Task: estimate the PBEsol0 result for CsRb$_3$I$_4$ (No. 221) (remark: doubtful: it includes the strain energy of another functional's geometry).
Answer: E$_{mix}$ (ref. RbI and CsI, both Fm-3m) 7.606 meV/atom